Computed values

According to r²SCAN + SOC, V8Mn in I4/mmm, #139 has an orbital moment μL of Mn for spins parallel to the c axis of 0.008 Bohr magnetons and an orbital moment μL of Mn for spins parallel to the a axis of 0.008 Bohr magnetons.